C16H13NO6W [P-1] by r2SCAN+rVV10 → per-atom electron population of the occupied C(2p) states 2.6, VBM-referenced center of mass of the occupied C 2p partial DOS -5.11 eV, per-atom electron population of the occupied O(2p) states 4.4, VBM-referenced center of mass of the occupied O 2p partial DOS -5.93 eV
Ca2PtAu2 [C2/m] by r2SCAN → per-atom electron population of the occupied Pt(5d) states 9.5, normalized first moment of the occupied Pt 5d projected density of states about EF -2.54 eV, per-atom electron population of the occupied Au(5d) states 9.8, normalized first moment of the occupied Au 5d projected density of states about EF -4.53 eV
silicon monoselenide [Imma] by r2SCAN+rVV10 → per-atom electron population of the occupied Si(3p) states 2.5, per-atom electron population of the occupied Se(4p) states 4.4, VBM-referenced center of mass of the occupied Se 4p partial DOS -3.69 eV
Sc10Ge6C [P-31m] by r2SCAN → per-atom electron population of the occupied Sc(3d) states 1.8, normalized first moment of the occupied Sc 3d projected density of states about EF -1.93 eV, per-atom electron population of the occupied Ge(4s) states 1.4, normalized first moment of the occupied Ge 4s projected density of states about EF -8.60 eV, per-atom electron population of the occupied Ge(4p) states 3.4, normalized first moment of the occupied Ge 4p projected density of states about EF -2.41 eV